DFT results

Calculations on an O atom (bonded to 1 In, 1 Ga and 1 Zn; 2.87 Å from the defect) at an O vacancy (charge 0; the missing O was bonded to 1 Ga and 2 Zn; nearest metals Ga at 1.5 Å, Zn at 1.5 Å, Zn at 2.2 Å, Ga at 3.2 Å and Ga at 3.6 Å) in amorphous InGaZnO4 with LAK on r2SCAN geometries (remark: such values missed their lab check; a learned potential made the glass) yield an oxygen-17 quadrupolar coupling C_Q of 4.74 MHz.